* LuSbS (I4/mmm): DFT-HSE06 E_f -1.4 eV/atom
* Cd2HgBe2S5 (R3m): vdW-DF-cx (remark: doubtful: it includes the strain energy of another functional's geometry) E_f -0.6 eV/atom